Simulation summary

Task: estimate the r2SCAN result for AgInGa in F-43m.
Answer: interband ε2 (0.5 eV) 27, interband ε2 (0.75 eV) 29, interband ε2 (1 eV) 21, interband ε2 (1.25 eV) 21, interband ε2 (1.5 eV) 34 and interband ε2 (2 eV) 25

Q: What does r2SCAN+U give for Cs4Mn3F10 in I4/mmm?
A: The mean Bader charge (Cs) is 0.91 e, the mean Bader charge (Mn) is 1.64 e and the mean Bader charge (F) is -0.86 e.

Q: What does r2SCAN shifted to the HSE06 gap give for PbP2O7 in P21?
A: The onset of direct absorption at 1 per μm is 3.99 eV, the calculated onset above band gap is 0.34 eV, the onset of direct absorption at 10 per μm is 4.35 eV, the direct absorption at 589 nm is 0.00 per μm and the efficiency of an ideal solar cell 0.5 μm thick by direct absorption is 0.1 %.

Q: What does r2SCAN give for Lu5Ge3O in I4/mcm?
A: The resistivity times mean free path along worst axis is 63.2 ×10⁻¹⁶ Ω m² and the spin polarisation of current is 43 %.

Q: What does r2SCAN+rVV10 give for La6YS8 in Fm-3m?
A: The elastic constant (C11) is 178 GPa, the elastic constant (C12) is 24.7 GPa and the elastic constant (C44) is 26.0 GPa.

Q: What does r2SCAN+rVV10 give for Sr4HfP4 in P-43n?
A: The nearest neighbours (Hf–P) is 2.47 Å and the nearest neighbours (Sr–P) is 3.05 Å.

Q: What does r2SCAN+U give for RbBiCoF6 in P3?
A: The energy of formation is -2.59 eV per atom.

Task: estimate the r2SCAN+rVV10 shifted to the HSE06 gap result for LiCO2Br in Pmmn.
Answer: refractive index at long wavelengths 1.64, electronic permittivity 2.70, refractive index at 589 nm 1.66, birefringence at long wavelengths 0.229, birefringence at 589 nm 0.238 and Abbe number 43